Within r²SCAN, the (110) surface of Zr5Mo (P4/mmm) (7.0 Å film) is found to have a computed band gap of 0.0 eV.
Nb3AgHg (Fmm2) was studied in r²SCAN, where its computed band gap equals 0.0 eV.
Li2IrI6 (P-31m) was studied in vdW-DF2, where its computed band gap equals 0.0 eV.
Within HISS, the (010) surface of Sn2Si5C (Cm) (d_slab = 3.9 Å) is found to have a computed band gap of 1.0 eV.